Calculations on InGaS3 [R3c] with PET-OMat-S (machine-learned potential) yield a shear modulus (Hill average) of 17.75 GPa, a Young's modulus (Hill average) of 48.93 GPa, an elastic constant C11 of 117.7 GPa, an elastic constant C12 of 65.56 GPa, an elastic constant C13 of 35.64 GPa and an elastic constant C33 of 103.2 GPa.
Calculations on a substitutional phosphorus impurity at the sulfur site (P_{S}) (next to 2 Mg and 2 Zn) in MgZn3S4 [Pmm2] (biaxial ε_∥ = +3% on (001), 6.25% P) with RPBE (remark: doubtful) yield a net spin moment of the cell of 1 μB.